Calculated properties

We ran LAK on H interstitial in a TiN(001)/monoclinic HfO2(010)/TiN(001) stack containing 7.5 additional O per nm² (3.9 Å deep in the electrode from interface 2, areal density 9.4×10¹³ cm⁻²) (remark: one site in one model; only metastable here; not checked against measurements) and found that its E^f at EF of the metal electrode, vs. H2 molecules is 2.24 eV.